First-principles data

According to HSE06, Sn2SiGe5 (space group Cm) has a calculated band gap of 0.4 eV.
At the r2SCAN level, MgCN2 (space group Pnma) shows a calculated band gap of 4.9 eV.
According to PBEsol, Hf2Ta2CN3 (space group Cmmm) has a calculated band gap of 0.0 eV.
According to HSE06, PbSi3CGe3 (space group Amm2) (in the SnSi3CGe3 lattice) has a calculated band gap of 0.0 eV.
According to PBEsol, VRhZn (space group P4/nmm) (-2% (001) biaxial strain) has a calculated band gap of 0.0 eV.
At the r2SCAN level, SrCaAu2Ga2 (space group P-3m1) (+1.5% uniaxial deformation along [1-100], cell otherwise fixed) shows a calculated band gap of 0.0 eV.
Measurements on unstrained ZnS (2H, P63mc) find a band gap of 3.91 eV (2 K, gap at Gamma). At the GLLB-SC level, wurtzite ZnS (+1.5% shear, axes [0001] and [11-20]) shows a calculated band gap of 3.7 eV.
According to HISS+SOC, SrAg2Te2 (space group P-3m1) has a calculated band gap of 1.8 eV.
At the vdW-DF level, ZrNb2ReS8 (space group P3m1) (+0.8% (0001) biaxial strain) shows a calculated band gap of 0.0 eV.
According to HISS, Ga5PAs2Sb2 (space group R3m) (on the lattice of In5PAs2Sb2) has a calculated band gap of 0.0 eV.
At the DD-r2SCANH level, NaSr2InI2Br4 (space group P1) (under an applied pressure of 1 GPa) shows a calculated band gap of 5.1 eV.
At the PBEsol level, PbAl2ZrO6 (space group P-3m1) shows a calculated band gap of 0.6 eV.